Relaxed structures from a DFT study of the reaction Si-H* + Ta(OEt)5 → Si-Ta(OEt)4* + EtOH (ligand exchange on a hydrogen-ended surface) on Si(100)-(2×1), with one H on each dimer atom

They can include metastable forms, forms that only their symmetry keeps from distorting, and reference structures, such as a clean host or a free molecule. Many lattices were held, and may come from another functional. Learned potentials proposed many of the starting structures, and made any amorphous part.

A slab (8 C, 43 H, 4 O, 56 Si and 1 Ta atoms), relaxed in r2SCAN+rVV10 with the first 32 atoms held:
112
Lattice="10.8715 0 0 0 10.8715 0 0 0 32.5" pbc="T T F"
H 0.806 0.806 6.005
H 6.239 0.804 6
H 1.912 1.912 6.005
H 7.35 1.914 6
H 3.524 3.524 6.005
H 8.957 3.522 6
H 4.63 4.63 6.005
H 10.068 4.632 6
H 0.804 6.239 6
H 6.242 6.242 6.005
H 7.348 7.348 6.005
H 1.914 7.35 6
H 3.522 8.957 6
H 8.959 8.959 6.005
H 4.632 10.068 6
H 10.066 10.066 6.005
Si 0 0 6.928
Si 5.436 0 6.928
Si 2.718 2.718 6.928
Si 8.154 2.718 6.928
Si 0 5.436 6.928
Si 5.436 5.436 6.928
Si 2.718 8.154 6.928
Si 8.154 8.154 6.928
Si 4.077 1.359 8.287
Si 9.513 1.359 8.287
Si 1.359 4.077 8.287
Si 6.795 4.077 8.287
Si 4.077 6.795 8.287
Si 9.513 6.795 8.287
Si 1.359 9.513 8.287
Si 6.795 9.513 8.287
Si 8.127 0.026 9.642
Si 5.461 2.693 9.64
Si 10.848 2.741 9.64
Si 8.177 5.411 9.642
Si 2.694 5.458 9.64
Si 0.019 8.134 9.64
Si 5.415 8.176 9.64
Si 2.744 10.848 9.642
Si 1.36 1.36 10.909
Si 4.079 4.074 10.91
Si 6.796 6.795 10.913
Si 9.507 9.516 10.913
Si 6.794 1.362 11.086
Si 9.509 4.069 11.081
Si 1.355 6.796 11.073
Si 4.087 9.516 11.08
Si 10.864 0.01 12.22
Si 2.723 2.715 12.223
Si 5.436 5.433 12.224
Si 8.147 8.159 12.229
Si 5.445 0.002 12.492
Si 8.152 2.713 12.494
Si 10.867 5.434 12.469
Si 2.72 8.156 12.462
Si 9.586 1.272 13.734
Si 3.999 1.434 13.726
Si 1.435 4.003 13.701
Si 6.712 4.155 13.727
Si 4.15 6.723 13.702
Si 9.433 6.868 13.707
Si 6.888 9.447 13.738
Si 1.281 9.589 13.689
Si 2.189 0.506 14.916
Si 0.509 2.222 14.923
Si 4.911 3.237 14.937
Si 3.215 4.941 14.921
Si 7.632 5.961 14.927
Si 5.928 7.657 14.925
Si 10.382 8.649 14.91
Si 8.683 10.355 14.986
H 2.518 0.115 16.318
H 0.186 2.611 16.324
H 5.269 2.877 16.34
H 2.838 5.32 16.316
H 8 5.614 16.33
H 5.526 8.01 16.319
H 10.802 8.252 16.285
H 4.743 0.228 16.645
H 7.6 2.967 16.619
H 9.132 3.688 17.15
C 8.326 3.002 17.443
O 6.529 0.609 17.532
Ta 8.31 10.77 17.535
C 5.211 0.116 17.632
O 8.897 1.723 17.622
H 9.381 6.998 17.938
H 5.239 9.912 17.861
O 7.641 9.059 18.01
H 6.897 7.169 18.139
H 0.415 1.084 18.29
O 10.015 10.347 18.296
H 4.375 1.939 18.431
H 7.226 4.484 18.547
H 1.158 10.356 18.532
H 3.397 0.49 18.725
C 4.42 0.874 18.676
C 7.651 3.489 18.708
C 7.553 7.84 18.709
C 0.296 0.113 18.792
C 8.919 7.216 18.905
H 6.844 2.809 18.99
H 8.371 3.547 19.53
H 8.828 6.28 19.463
H 9.578 7.894 19.45
H 4.878 0.763 19.663
H 7.066 8.028 19.675
C 0.209 0.304 20.292
H 10.233 0.95 20.54
H 1.121 0.774 20.671
H 0.076 10.217 20.799

A slab (8 C, 43 H, 4 O, 56 Si and 1 Ta atoms), relaxed in r2SCAN+rVV10 with the first 32 atoms held:
112
Lattice="10.8715 0 0 0 10.8715 0 0 0 32.5" pbc="T T F"
H 0.806 0.806 6.006
H 6.239 0.804 6
H 1.912 1.912 6.006
H 7.35 1.914 6
H 3.524 3.524 6.006
H 8.957 3.522 6
H 4.63 4.63 6.006
H 10.068 4.632 6
H 0.804 6.239 6
H 6.242 6.242 6.006
H 7.348 7.348 6.006
H 1.914 7.35 6
H 3.522 8.957 6
H 8.959 8.959 6.006
H 4.632 10.068 6
H 10.066 10.066 6.006
Si 0 0 6.928
Si 5.436 0 6.928
Si 2.718 2.718 6.928
Si 8.154 2.718 6.928
Si 0 5.436 6.928
Si 5.436 5.436 6.928
Si 2.718 8.154 6.928
Si 8.154 8.154 6.928
Si 4.077 1.359 8.287
Si 9.513 1.359 8.287
Si 1.359 4.077 8.287
Si 6.795 4.077 8.287
Si 4.077 6.795 8.287
Si 9.513 6.795 8.287
Si 1.359 9.513 8.287
Si 6.795 9.513 8.287
Si 8.13 0.026 9.641
Si 5.462 2.693 9.639
Si 10.849 2.741 9.643
Si 8.178 5.412 9.643
Si 2.693 5.459 9.64
Si 0.019 8.133 9.64
Si 5.414 8.176 9.642
Si 2.743 10.848 9.643
Si 1.359 1.358 10.914
Si 4.078 4.074 10.906
Si 6.797 6.794 10.915
Si 9.51 9.516 10.914
Si 6.799 1.364 11.082
Si 9.511 4.073 11.084
Si 1.353 6.794 11.074
Si 4.083 9.515 11.083
Si 10.866 0.005 12.228
Si 2.723 2.717 12.222
Si 5.434 5.43 12.221
Si 8.149 8.162 12.229
Si 5.448 0.003 12.483
Si 8.157 2.716 12.494
Si 10.867 5.437 12.479
Si 2.711 8.153 12.466
Si 9.582 1.267 13.736
Si 4.009 1.438 13.714
Si 1.439 4.002 13.709
Si 6.712 4.154 13.725
Si 4.145 6.718 13.697
Si 9.433 6.879 13.716
Si 6.889 9.453 13.73
Si 1.277 9.584 13.707
Si 2.218 0.499 14.913
Si 0.524 2.2 14.913
Si 4.922 3.226 14.944
Si 3.224 4.934 14.928
Si 7.615 5.978 14.91
Si 5.914 7.67 14.912
Si 10.358 8.67 14.933
Si 8.654 10.38 15.009
H 2.58 0.131 16.315
H 0.211 2.568 16.324
H 5.284 2.842 16.341
H 8.871 3.47 16.287
H 2.842 5.317 16.322
H 7.965 5.644 16.318
H 5.507 8.013 16.304
H 10.77 8.27 16.313
C 8.508 3.201 17.289
O 8.509 1.806 17.39
H 7.469 3.552 17.362
Ta 8.117 10.836 17.549
H 8.797 7.226 17.642
O 6.269 0.328 17.83
O 7.766 8.976 17.833
H 4.267 0.004 17.947
H 5.276 9.417 18.084
H 9.347 4.935 18.24
H 10.407 3.518 18.27
H 6.458 6.675 18.308
H 1.361 9.982 18.339
H 0.074 1.263 18.35
C 9.369 3.848 18.354
C 8.289 7.81 18.421
C 5.188 10.469 18.383
O 9.658 10.55 18.648
C 10.745 0.476 19.087
C 7.186 6.992 19.06
H 9.05 8.105 19.158
C 1.096 10.476 19.277
H 9.001 3.595 19.352
H 7.598 6.1 19.54
H 1.946 0.214 19.598
H 6.663 7.58 19.82
C 5.165 10.59 19.892
H 10.467 0.964 20.031
H 0.912 9.707 20.033
H 5.066 0.763 20.199
H 4.325 10.024 20.305
H 6.089 10.189 20.32

A slab (8 C, 43 H, 4 O, 56 Si and 1 Ta atoms), relaxed in r2SCAN+rVV10 with the first 32 atoms held:
112
Lattice="10.8715 0 0 0 10.8715 0 0 0 32.5" pbc="T T F"
H 0.806 0.806 6.006
H 6.239 0.804 6
H 1.912 1.912 6.006
H 7.35 1.914 6
H 3.524 3.524 6.006
H 8.957 3.522 6
H 4.63 4.63 6.006
H 10.068 4.632 6
H 0.804 6.239 6
H 6.242 6.242 6.006
H 7.348 7.348 6.006
H 1.914 7.35 6
H 3.522 8.957 6
H 8.959 8.959 6.006
H 4.632 10.068 6
H 10.066 10.066 6.006
Si 0 0 6.928
Si 5.436 0 6.928
Si 2.718 2.718 6.928
Si 8.154 2.718 6.928
Si 0 5.436 6.928
Si 5.436 5.436 6.928
Si 2.718 8.154 6.928
Si 8.154 8.154 6.928
Si 4.077 1.359 8.287
Si 9.513 1.359 8.287
Si 1.359 4.077 8.287
Si 6.795 4.077 8.287
Si 4.077 6.795 8.287
Si 9.513 6.795 8.287
Si 1.359 9.513 8.287
Si 6.795 9.513 8.287
Si 8.129 0.027 9.641
Si 5.46 2.693 9.641
Si 10.849 2.74 9.641
Si 8.178 5.409 9.642
Si 2.696 5.458 9.641
Si 0.02 8.134 9.642
Si 5.414 8.177 9.64
Si 2.742 10.849 9.643
Si 1.359 1.36 10.914
Si 4.079 4.074 10.912
Si 6.796 6.792 10.91
Si 9.509 9.518 10.913
Si 6.795 1.361 11.085
Si 9.51 4.069 11.082
Si 1.358 6.796 11.075
Si 4.084 9.516 11.08
Si 10.865 0.008 12.229
Si 2.719 2.718 12.226
Si 5.438 5.433 12.224
Si 8.148 8.158 12.221
Si 5.441 0.002 12.488
Si 8.154 2.712 12.494
Si -0.001 5.433 12.47
Si 2.72 8.157 12.467
Si 9.582 1.27 13.741
Si 4.003 1.44 13.724
Si 1.43 4 13.711
Si 6.72 4.157 13.726
Si 4.151 6.72 13.704
Si 9.44 6.876 13.697
Si 6.878 9.437 13.725
Si 1.284 9.591 13.702
Si 2.198 0.514 14.921
Si 0.501 2.218 14.938
Si 4.918 3.241 14.936
Si 3.215 4.939 14.924
Si 7.647 5.967 14.916
Si 5.933 7.647 14.925
Si 10.375 8.655 14.917
Si 8.661 10.347 14.976
H 2.556 0.134 16.319
H 0.156 2.605 16.338
H 5.276 2.878 16.337
H 2.84 5.319 16.319
H 8.034 5.637 16.32
H 5.556 7.977 16.328
H 10.778 8.257 16.298
H 7.851 3.467 16.703
H 5.082 0.617 16.912
H 4.433 9.862 17.198
O 7.504 1.636 17.505
Ta 8.193 10.728 17.515
C 5.087 10.641 17.61
C 7.962 2.96 17.67
O 6.389 10.104 17.692
H 9.033 2.941 17.915
O 9.897 0.552 18.028
H 1.051 0.412 18.072
O 8.723 9.047 18.26
H 8.714 7.021 18.389
H 6.106 3.696 18.489
H 7.121 7.8 18.523
C 0.196 0.208 18.73
C 7.171 3.686 18.736
H 7.515 4.721 18.82
C 8.177 7.876 18.819
H 3.572 0.61 18.886
H 0.178 10 18.938
C 4.59 0.215 18.97
H 5.233 1.004 19.367
H 7.297 3.201 19.709
H 4.582 10.249 19.673
H 0.342 2.079 19.794
C 0.313 1.008 20.01
C 8.31 7.884 20.328
H 1.227 0.737 20.546
H 9.36 7.962 20.624
H 10.331 0.81 20.665
H 7.898 6.964 20.753
H 7.765 8.731 20.753
